Computed values

amorphous InGaZnO4 of low density (5.53 g/cm³), In atom (bonded to 6 O at 2.09 to 2.49 Å), defect-free, quenched sample 1; LAK on r²SCAN geometries (remark: such values missed their lab check, which had only other elements; a learned potential made the glass); C_Q(¹¹⁵In): -240 MHz